DFT results

When HgZn4S5 (R3m) is calculated with DFT (r2SCAN) (remark: doubtful: it includes the strain energy of another functional's geometry), the E_form is -0.80 eV/atom.
We ran DFT (PBE) on Ir6Li6Zn2SnGe (Fmm2) (remark: doubtful: it includes the strain energy of another functional's geometry) and found that its E_form is -0.20 eV/atom.
When W4S3Se3Te2 (P3m1) is calculated with DFT (LDA) (remark: doubtful: it includes the strain energy of another functional's geometry), the E_form is -0.59 eV/atom.
We ran DFT (PBE) on yttrium scandate (R32) and found that its E_form is -3.49 eV/atom.
We ran PET-OMat-S (machine-learned potential) on AlSc2N3 (Immm) and found that its E_form is -1.64 eV/atom.
We ran DFT (PBEsol) on CaLa2SnO6 (P21/c) and found that its E_form is -2.97 eV/atom.
When Ru2B3 (P63/mmc) is calculated with DFT (PBEsol), the E_form is -0.37 eV/atom.
We ran DFT (PBEsol) on TiVO4 (I-4m2) (started as Imm2) and found that its E_form is -2.74 eV/atom.
We ran AM05 on half-Heusler NiMnSb (F-43m) and found that its E_form is -0.17 eV/atom.
We ran DFT (r2SCAN) on Li2SbTaO6 (R3) (remark: doubtful: it includes the strain energy of another functional's geometry) and found that its E_form is -2.36 eV/atom.
When Co3Pd2Ni2 (R3m) is calculated with DFT (r2SCAN) (remark: doubtful: it includes the strain energy of another functional's geometry), the E_form is 0.07 eV/atom.
We ran DFT (PBE) on Sn3SiO8 (P3m1) and found that its E_form is -1.56 eV/atom.
When Sr2TiSnO6 (Fm-3m) is calculated with DFT (PBE) (remark: doubtful: it includes the strain energy of another functional's geometry), the E_form is -2.67 eV/atom.
We ran DFT (PBE) on SnSiCO6 (P2) and found that its E_form is -1.60 eV/atom.
We ran DFT (PBEsol) on In3GaAl2P6 (P3m1) and found that its E_form is -0.33 eV/atom.
When WReSe4 (P-6m2) is calculated with PBE+D3(BJ), the E_form is -0.32 eV/atom.
When TaSi5C6 (P3m1) is calculated with DFT (PBEsol) (remark: doubtful: it includes the strain energy of another functional's geometry), the E_form is -0.12 eV/atom.
We ran DFT (PBEsol) on LaBiIn2O6 (P-3m1) and found that its E_form is -2.01 eV/atom.
When SnSi4C5 (R3m) is calculated with SCAN (remark: doubtful: it includes the strain energy of another functional's geometry), the E_form is 0.01 eV/atom.
When KTiHf2O6 (C2/m) is calculated with MACE-MPA-0 (machine-learned potential), the E_form is -3.12 eV/atom.
We ran DFT (PBE) on Rb2Cd2Cl3I3 (P-4m2) and found that its E_form is -1.20 eV/atom.
When alpha-quartz SiO2 (P3221) is calculated with BLYP, the E_form is -2.88 eV/atom. As measured, it has a formation enthalpy of -911.5 kJ/mol (low-temperature quartz, 298 K).
When SnPtS2Se2 (P2/m) is calculated with DFT (PBEsol) (remark: doubtful: it includes the strain energy of another functional's geometry), the E_form is -0.43 eV/atom.
When Zr5C2O3 (R-3m) is calculated with DFT (PBEsol), the E_form is -1.94 eV/atom.
When Sn4TaGe3 (P3m1) is calculated with AM05 (remark: doubtful: it includes the strain energy of another functional's geometry), the E_form is 0.47 eV/atom.
When GeSi3C4 (Pmm2) is calculated with vdW-DF (remark: doubtful: it includes the strain energy of another functional's geometry), the E_form is 0.53 eV/atom.
When WSiC2 (Pm) is calculated with DFT (PBEsol) (remark: doubtful: it includes the strain energy of another functional's geometry), the E_form is 0.33 eV/atom.
We ran DFT (LDA) on GeTiO4 (Pmn21) and found that its E_form is -2.69 eV/atom.
When Hf2TiNb3N6 (P3m1) is calculated with DFT (PBE) (remark: doubtful: it includes the strain energy of another functional's geometry), the E_form is -1.44 eV/atom.
We ran PBE+U on Gd2Y2Fe3C6 (R-3m) and found that its E_form is 0.49 eV/atom.
We ran SevenNet-0 (machine-learned potential) on InScO3 (P3m1) and found that its E_form is -2.47 eV/atom.
When Ti3VSi3Ge (Pm) is calculated with DFT (r2SCAN) (remark: doubtful: it includes the strain energy of another functional's geometry), the E_form is -0.63 eV/atom.